crystal; symmetry; system; method; result
rhombohedral Ru2Ag2Co; R3m, no. 160; magnetic ordering: 120° spiral; GGA-PBEsol; magnetic moment 0.00 μB/atom
trigonal Ga4Al4TeSe7; P3m1, no. 156; +1.5% biaxial (0001) strain at constant perpendicular cell length; rev-vdW-DF2; theoretical smallest direct gap 0.793 eV
orthorhombic LaNi3PtAl6; Amm2, no. 38; using the LaNi3PtGa6 cell parameters; GGA-PBEsol; density of states within about 0.4 eV of the Fermi level 0.436 states/eV per atom
trigonal SrCu2S2; P-3m1, no. 164; -; r²SCAN; "density 4.992 g/cm³; mean distance to the nearest neighbour 2.498 Å; lattice constant a 3.979 Å; lattice constant c 6.766 Å; mean distance from the Cu site to its 4 nearest neighbours 2.394 Å"